Calculated properties

SrHfB₂C₂ (P3̄m1), neutral vacancy on the carbon sublattice, 24-atom supercell / LAK / D(E) averaged from about 0.4 eV below to about 0.4 eV above E_F: 0.260 states/eV per atom
TaNbAu₂ (Cmm2), (010) facet, 8.4 Å thick film / optB88-vdW (remark: doubtful: it includes the strain energy of another functional's geometry) / surface energy: 1.99 J m⁻²
Ag₅In₂Sn₂ (P1̄), (010) facet, 5.1 Å thick film / hybrid DFT (HSE06) (remark: doubtful: it includes the strain energy of another functional's geometry) / surface energy: 0.51 J m⁻²
KSrBr₃ (Cmcm), (110) facet, 12.6 Å thick film / hybrid DFT (HSE06) / calculated bandgap energy: 5.03 eV
Hf₅TaFe₄ (P4/mmm), (110) facet, 4.4 Å thick film / hybrid DFT (HSE06) / work function φ: 3.96 eV
Al₂SbBi (I4̄2d), (110) facet, 13.3 Å thick film / vdW-DF2 / valence band maximum below the vacuum level: 4.59 eV
La₄CoBi₂ (I4/mmm), (100) facet, 7.4 Å thick film / SOGGA / D(E) averaged from about 0.2 eV below to about 0.2 eV above E_F: 1.074 states/eV per atom
Ba₂Pt (R3̄m), (112̄0) facet, 6.8 Å thick film / hybrid DFT (HSE06) / calculated bandgap energy: 0.00 eV